* PbCdSTe [R3m]: SCAN mean atomic volume 34.4 A^3/atom
* NiAg4 [I4/mmm]: r2SCAN meta-GGA mean atomic volume 15.9 A^3/atom
* Ba2ScFeO6 [P4/mmm], spins parallel: BEEF-vdW mean atomic volume 13.5 A^3/atom
* In1 Lu5 Ru4 [P4/mmm]: HSEsol+SOC mean atomic volume 19.1 A^3/atom
* Al1 Cs1 Te2 [Immm], at a pressure of 8 GPa: HSE06 hybrid DFT mean atomic volume 30.9 A^3/atom
* Co4 Rh1 [I4/m]: r2SCAN meta-GGA mean atomic volume 11.7 A^3/atom
* Mg1 Ni1 O6 Sn2 [R3], AFM, alternating (10-11) planes: r²SCAN50 mean atomic volume 10.8 A^3/atom
* Br8 Hf1 Sn2 [C2/m]: rev-vdW-DF2 mean atomic volume 33.8 A^3/atom
* α-KrF2 [I4/mmm]: r²SCAN+D3(BJ) (remark: doubtful) mean atomic volume 18.3 A^3/atom
* Al4 Co5 Ni1 Ti2 [I4/mmm]: PET-OMat-S (machine-learned potential) mean atomic volume 12.3 A^3/atom
* Al1 As1 Ga5 N5 [P3m1]: r²SCAN+rVV10 mean atomic volume 12.8 A^3/atom
* double perovskite Ba2CdWO6 [Fm-3m], at 6 GPa: SevenNet-l3i5 (machine-learned potential) mean atomic volume 14.7 A^3/atom
* ScPdCu3Ni [R3m], +0.5% biaxial strain in the (0001) plane: r2SCAN meta-GGA mean atomic volume 13.3 A^3/atom
* Hf4 Ir3 Pt4 Rh1 Zn4 [P-43m]: DFT (PBEsol) mean atomic volume 15.5 A^3/atom
* ordered V3Ge0.5Si0.5 [Pm-3], at a pressure of 6 GPa: r2SCAN meta-GGA mean atomic volume 12.7 A^3/atom
* Co2 Pb1 V1 [Fm-3m]: r2SCAN meta-GGA mean atomic volume 14.0 A^3/atom